Simulation summary

intermetallic TaW5Nb2 (I4/mmm, tetragonal) by HSE06 => calculated band-gap energy 0.00 eV
Ag2In4Ni2Bi3Sb (C2) by HSE06 => calculated band-gap energy 0.00 eV
YAlF6 (yttrium aluminum fluoride) (Fm-3m, cubic), +3% biaxial (001) strain at constant perpendicular cell length by LDA (VWN) => calculated band-gap energy 6.81 eV
trigonal BaSi2, -2.4% [11-20] uniaxial strain by LDA+SOC => calculated band-gap energy 0.00 eV; vs lab value: unstrained BaSi2 (phase not stated): band gap = 1.3 eV (approximate value)
intermetallic Nb2Pd (Fmmm, orthorhombic) by HSE12s => calculated band-gap energy 0.00 eV
intermetallic La7Zn (Fm-3m, cubic) by PBEsol => calculated band-gap energy 0.00 eV
Ta2TiSi2C5 (P3m1, trigonal), -4.5% biaxial strain parallel to (11-20) by rMS-RPBEl => calculated band-gap energy 0.00 eV
SrHfO3 (strontium hafnium oxide) (Cmcm, orthorhombic), constrained to the SrPtO3 lattice by evGW@r²SCAN => calculated band-gap energy 5.14 eV; vs lab value: unstrained SrHfO3 (cubic perovskite, Pm-3m): band gap = 6.1 eV